First-principles data

HSE06 on r²SCAN geometries predicts that Sn-doped InGaZnO₄ (R3m, 25% of Zn sites substituted, 3.1×10²¹ cm⁻³) (gallium and zinc occupying different crystal layers, neutral dopant superlattice, r2SCAN cell parameters of the undoped host, site symmetry m (Cs), SOC excluded) (remark: not checked against measurements; the host is distorted throughout the cell; another form is close in energy, and other methods may prefer it; the valence band edge is ill-defined) has a computed band centre of the Sn s gap band above the VBM of 2.75 eV, a computed minimum energy of the Sn s in-gap band above the VBM of 2.57 eV, a computed E_top − E_VBM of the Sn s in-gap band of 2.96 eV, a f_occ of the Sn s in-gap level of 100 % and a Sn localization of the in-gap Sn-s level of 34 %.